First-principles data

HSE06 (relaxed in HSE06) gives hydrogen interstitial (H_i) in a-InGaZnO4 quenched at a rate of 270 K/ps (mean over sites) (remark: a learned potential made the glass; not checked against measurements; some of its traps are shallow in r2SCAN, and may ionise in a larger cell) an energy difference at charge -1 (hydroxyl next to two trapped electrons minus hydride) of -0.50 eV.
HSE06 (relaxed in HSE06) predicts that interstitial H in amorphous In-Ga-Zn-O with an In:Ga:Zn atomic ratio of 2:1:2 (mean over sites) (remark: a learned potential made the glass; not checked against measurements; some of its traps are shallow in r2SCAN, and may ionise in a larger cell) has an energy difference at charge -1 (hydroxyl next to two trapped electrons minus hydride) of -0.52 eV.
r2SCAN predicts that a-Ga-Zn-O (Ga:Zn = 1:1) containing an H_i defect (mean over sites) (remark: a learned potential made the glass; not checked against measurements; some of its traps are shallow in r2SCAN, and may ionise in a larger cell) has an energy difference at charge -1 (hydroxyl next to two trapped electrons minus hydride) of -0.11 eV.
HSE06 predicts that a-In-Zn-O (In:Zn = 2:1) containing an H_i defect (mean over sites) (remark: a learned potential made the glass; not checked against measurements; some of its traps are shallow in r2SCAN, and may ionise in a larger cell) has an energy difference at charge -1 (hydroxyl next to two trapped electrons minus hydride) of -0.56 eV.
HSE06 (relaxed in HSE06) gives a-In-Zn-O (In:Zn = 1:3) containing an H_i defect (mean over sites) (remark: a learned potential made the glass; not checked against measurements; some of its traps are shallow in r2SCAN, and may ionise in a larger cell) an energy difference at charge -1 (hydroxyl next to two trapped electrons minus hydride) of -0.16 eV.
HISS gives interstitial H in amorphous In-Ga-Zn-O with an In:Ga:Zn atomic ratio of 1:3:6 (mean over sites) (remark: a learned potential made the glass; not checked against measurements; some of its traps are shallow in r2SCAN, and may ionise in a larger cell) an energy difference at charge -1 (hydroxyl next to two trapped electrons minus hydride) of -0.13 eV.
HISS predicts that interstitial H in amorphous In-Ga-Zn-O with an In:Ga:Zn atomic ratio of 2:1:3 (mean over sites) (remark: a learned potential made the glass; not checked against measurements; some of its traps are shallow in r2SCAN, and may ionise in a larger cell) has an energy difference at charge -1 (hydroxyl next to two trapped electrons minus hydride) of -0.36 eV.
r2SCAN predicts that a-In-Ga-O (In:Ga = 1:2) containing an H_i defect (mean over sites) (remark: a learned potential made the glass; not checked against measurements; some of its traps are shallow in r2SCAN, and may ionise in a larger cell) has an energy difference at charge -1 (hydroxyl next to two trapped electrons minus hydride) of -0.26 eV.
DD-PBE0 predicts that a-In-Ga-O (In:Ga = 1:1) containing an H_i defect (mean over sites) (remark: a learned potential made the glass; not checked against measurements; some of its traps are shallow in r2SCAN, and may ionise in a larger cell) has an energy difference at charge -1 (hydroxyl next to two trapped electrons minus hydride) of -0.39 eV.